Computed values

compound	symmetry	system	method	remark	result
ZnGaAlO$_4$	Imma	-	r²SCAN	-	volume 9.9 Å³/atom
Ba3LaCuAs4	Pc	-	r²SCAN	-	volume 31.5 Å³/atom
CuMgCrTe$_3$	C2/m	-	r²SCAN+rVV10	-	formation energy -0.45 eV/atom
CuTaO$_3$	C2/m	-	r²SCAN	-	volume 15.1 Å³/atom
Ti$_2$VCoZnSi	P2$_1$/m	-	r²SCAN	-	formation energy -0.35 eV/atom
Mn$_2$Cu	Fmmm	-	r²SCAN	-	net magnetic moment 0.00 μB/atom
K2ZrCl3F3	P-3	-	r²SCAN	-	volume 24.5 Å³/atom
YCuZrS$_4$	Imma	(110) face	r²SCAN	-	ionization energy 5.31 eV
Co$_5$Al$_2$Te$_3$	P3m1	-	r²SCAN+rVV10	the magnetic order is undecided	largest atomic moment 1.98 μB; magnetisation 0.37 T; size of the spin polarisation at Fermi level 49 %; lead of parallel spins over the best other order 0.0 meV per magnetic atom
Cu$_2$MgMn$_3$O$_8$	P4$_3$32	-	HSE	-	theoretical least direct gap 1.04 eV
ZrMn2Ir3	P-3m1	(0001) surface	r²SCAN	-	surface energy 2.07 J/m2
Mn$_2$IrPd$_2$Be	P4/mmm	-	r²SCAN	-	shear modulus 84 GPa; Young's modulus 217 GPa
Hf$_5$Zn$_4$	I4/mmm	(100) face	r²SCAN	-	surface energy 2.14 J/m2
MgVSiO$_4$	Cmcm	-	r²SCAN	-	density 3.71 g/cm³; energy above competing phases 91 meV/atom; cohesive energy 5.96 eV/atom
BiB$_2$Se$_6$	P4$_2$/mnm	-	r²SCAN+rVV10	-	net magnetic moment 0.00 μB/atom
Na$_6$Cd$_2$O$_2$(O$_2$)$_3$	R3m	-	r²SCAN	-	shear modulus 27 GPa; Young's modulus 71 GPa